Simulation summary

Tc replacing Al (TcAl) in sapphire (Al2O3) (charge +1, spin 3/2, about C3 symmetry, nucleus: Al with 6 O at 1.84 to 1.99 Å, 3.56 Å from the atom with the most spin, mean of 3 alike) was studied in HSE06 (remark: the isotropic part lacks core polarization), where its isotropic hyperfine parameter a for ²⁷Al equals 3.36 MHz and its axial part b of the aluminum-27 hyperfine interaction (A∥ = A_iso + 2b) equals 0.70 MHz.